compound  symmetry  functional  result
K2FeIO6  P-3m1  DFT-r2SCAN  mean atomic volume 12.6 Å3/atom
SrGaSn  P63/mmc  DFT-r2SCAN  modulus of rigidity 30 GPa; Young's modulus 74 GPa